The recoil ejection of H2O from the surface of OH-terminated a-SiO2, reconstructed, then dosed with HCl at 1.4 nm⁻² (single trajectory, 1.096 eV kick to the whole H2O along the outward normal, not covalently bound, O 2.30 Å below the topmost atom, 1.45 nm² surface cell at 0 K) was studied in r²SCAN molecular dynamics (remark: may be off, as the trajectory didn't conserve energy well; a learned potential made the glass), where its maximum pull-back force F_max(H2O) equals 0.33 eV/Å, its increase in H2O height at maximum force F_max equals 1.99 Å, its ejection angle from the surface normal as the H2O clears the surface equals 31 degrees, its in-plane COM kinetic energy of the outgoing H2O as it escapes the surface equals 0.11 eV, its internal kinetic energy of H2O at the moment of escape equals 0.01 eV and its slab kinetic energy at the moment of H2O escape equals 0.03 eV.
The Ga vacancy at the Ga-core 30° Shockley partial in GaSb in F-43m, no. 216 (Burgers vector 1/6⟨112⟩, line along ⟨110⟩, glide plane (111), core structure: glide set, with its core atoms paired along the line, one defect per 17.3 Å of line) was studied in DFT (r2SCAN), where its lowest-energy site to core center distance (q = -1) equals 0.6 Å and its ΔV/V (Voronoi) of its most favorable site in the clean core (q = -1) equals -5.2 %.
Zr on In's site next to a vacancy of In in zinc-blende InP in F-43m (in the lowest form on its migration path) was studied in DFT (PBEsol) (remark: the same calculation in r2SCAN missed its lab check), where its lowest principal elastic dipole moment at charge -2 and EF = Ev (positive sign: defect expands the lattice) equals -11.1 eV, its intermediate principal value of the elastic dipole tensor (positive = expansive) for charge state -2, Fermi level at the VBM equals -9.9 eV and its maximum eigenvalue of the elastic dipole tensor Pij for q = -2 and EF = E_VBM (positive = expansive) equals -9.7 eV.
Within ωB97M-V/C-PCM//B3LYP-D4, Si–O bond cleavage in SiF3-OTi(OH)3 (titanium silicate cluster model) by HF2⁻ in aqueous solution (3 additional explicit water molecules, 1 M etchant, associative pathway, not the lowest path found) (remark: this method missed its lab check; the metal has fewer neighbors than in many solids, so may react far more easily than its film; the metal may hold too few waters; forms with a further bridge, which can be much lower, were left out) is found to have a Gibbs free energy barrier at 25 °C (largest rise from the reactants or any preceding minimum) of 65.5 kJ mol⁻¹.
The ligand transfer Cl* + Hacac → acac* + HCl, which hands acac to a top Zn atom (originally bonded to 4 Cl) on (100) surface of δ-ZnCl2 (1.82 nm² surface cell) was studied in r²SCAN+rVV10, where its difference in zero-point energy between the transition state and the adsorbed state (TS minus adsorbed) equals -0.15 eV, its zero-point vibrational energy correction to the TS energy, with separated reactants as the zero of energy equals -0.14 eV and its ZPE contribution to the adsorption energy of the unreacted adsorbed state equals 0.02 eV.
diffusion of the interstitial H along the coincidence interface of tetragonal MoSi2(110) with TiN(001) (surface cell ratio 6:12, misorientation 1.7°, ε1 = 2.7% and ε2 = -3.8% in TiN) was studied in DFT (r2SCAN) (remark: this method missed its lab check; an idealized interface), where its defect segregation energy with respect to bulk MoSi2 (negative = bound) equals -1.04 eV.
Within r²SCAN with a full core hole, an O atom (neighbours Ga at 1.83 Å (which has 4 O), Ga at 1.93 Å (5 O), In at 2.30 Å (5 O), In at 2.58 Å (7 O)) in amorphous mixed oxide of indium, gallium and zinc in the atomic proportions 2:1:2 (pristine, quenched model 5, 1 eV broadening, energies calibrated against the measured ZnO peak) (remark: not checked against measurements; a learned potential made the glass) is found to have an O K-edge absorption intensity at the top of peak 1 of 3 (as a cross section) of 1.18 Mb, an O K-edge absorption cross section at the 2nd of 3 peaks of 0.75 Mb and a σ_abs at the 3rd of 3 O K-edge peaks of 0.66 Mb.
Within hybrid DFT (HSE06), an osmium substitutional on gallium in wurtzite GaN in P63mc, no. 186 (charge 0, spin 1/2, about Cs symmetry, nucleus: N with 3 Ga at 1.92 to 1.96 Å and 1 Os at 2.05 Å, 2.05 Å from the atom with the most spin, mean of 2 alike) is found to have an isotropic ¹⁴N hfcc of 10.1 MHz, an axial part b of the ¹⁴N hyperfine interaction (A∥ = a_iso + 2b) of 3.07 MHz, a ¹⁴N nuclear quadrupole coupling constant of 0.72 MHz, a η_EFG of 0.19, an integrated spin magnetization in the atom's Voronoi volume of 0.059 electrons and a spin-up minus spin-down s occupation in the atom's PAW sphere of 0.004 electrons.
Within DFT (r2SCAN), a nitrogen interstitial defect in TiB2 in P6/mmm, no. 191 (competing low-energy geometry, N–B coordination number 2, d(N–nearest ideal B site) = 1.10 Å) is found to have a shortest nitrogen-boron distance of 1.42 Å.
Within HSE06 on r²SCAN geometries, an In atom (neighbours O at 2.16, 2.20, 2.22, 2.23 and 2.26 Å; H at 2.34 Å; nearest metal Zn at 3.14 Å; 1.89 Å from the defect) at an O vacancy holding one H (charge 0; as H on metal; the missing O was bonded to 1 In, 2 Ga and 1 Zn; nearest metals Ga at 1.8 Å, In at 1.9 Å, Zn at 2.6 Å, Ga at 2.6 Å and In at 3.6 Å) in amorphous mixed oxide of indium, gallium and zinc in the atomic proportions 1:2:1 (remark: a learned potential made the glass; this form is never the stable one in HSE06) is found to have a s-like net spin within the atom's PAW radius of 0.042 electrons, a p-orbital spin population in the atom's PAW sphere of 0.036 electrons and a d contribution to the atomic spin moment inside the PAW sphere of 0.012 electrons.
the gas-phase silylation Rh(Me-amd)(CO)2 + SiH4 → Rh(SiH3)(CO)2 + HMe-amd (HMe-amd: N,N'-dimethylacetamidine, Me-amd: N,N'-dimethylacetamidinate) was studied in PBE0-D3(BJ)//ωB97X-D3(BJ) (remark: not checked against measurements), where its ΔH_rxn at 298 K equals 69.0 kJ mol⁻¹.
A tantalum interstitial defect in zinc blende ZnS in F-43m, no. 216 was studied in G₀W₀@r²SCAN + r²SCAN relaxation energies (remark: a lower state may be missing; spin-orbit coupling matters here, and is left out; less sure for a partly filled d or f shell; a charge may not be stable; an unsure finite-size correction; the host's gap may be too narrow; not converged with the cell's size; not checked against measurements), where its E(5+/4+) - E_VBM equals 0.44 eV.
Within r²SCAN molecular dynamics, the recoil ejection of HfF3 from the surface of fluorinated m-HfO2 (001) slab, 7.6 bridging F/nm², then 0.9/nm² O each exchanged for 2 F (outward-normal kick to the whole HfF3 group incl. shared ligands, 4 Hf-O and 3 F-Hf bonds to the surface, Hf 2.30 Å below the highest atom, 1.06 nm² cell, 0 K, one trajectory, 23.94 eV recoil) (remark: may be off, as the trajectory didn't conserve energy well) is found to have an ejection angle from the surface normal as the HfF3O clears the surface of 29 degrees, an in-plane COM kinetic energy of the outgoing HfF3O as it escapes the surface of 0.84 eV, an internal kinetic energy of HfF3O at the moment of escape of 0.42 eV, a slab kinetic energy at the moment of HfF3O escape of 3.79 eV and a Δr_max of the slab atoms as the ejected HfF3O comes clear of 2.34 Å.
Interstitial Li in FeSi-type RuSi in P213 was studied in DFT (r2SCAN), where its Bader charge on Li for defect charge state q = +1 equals 0.77 e and its Bader charge on Li for defect charge state q = 0 equals 0.77 e.
Within binary-encounter-Bethe (BEB) theory on G0W0 levels//ωB97X-D3(BJ), gaseous RuO2I (name: iododioxoruthenium) (remark: not checked against measurements) is found to have a total electron-impact ionization cross section at 10 eV of 0.00486 Å², a total electron-impact ionization cross section at 12 eV of 0.636 Å², a total electron-impact ionization cross section at 15 eV of 2.30 Å², a total electron-impact ionization cross section at 20 eV of 5.18 Å², a total electron-impact ionization cross section at 30 eV of 8.99 Å² and a total electron-impact ionization cross section at 50 eV of 12.0 Å².
Within DFT (r2SCAN), an H atom (neighbours Zn at 1.74 Å (which has 4 O), In at 1.85 Å (4 O); nearest O at 2.42 and 2.50 Å) at an O vacancy with one H 2.4 Å away (charge -1; as H on metal; the missing O was bonded to 2 Ga and 1 Zn; the metals nearest to the vacant site are Zn at 1.4 Å, Ga at 1.4 Å, Ga at 2.0 Å, Zn at 3.4 Å and Zn at 3.7 Å) in non-crystalline InGaZnO4 formed by cooling at 3 kelvin per picosecond (remark: such values missed their lab check, which had only other elements; a learned potential made the glass; it may ionize in a larger cell; metals trap two of the electrons, and in HSE06 such forms are almost never as stable as charge +1; the sign means little, as η is near 1) is found to have a ²H quadrupole coupling constant C_Q of 0.039 MHz and a quadrupolar asymmetry of 0.91.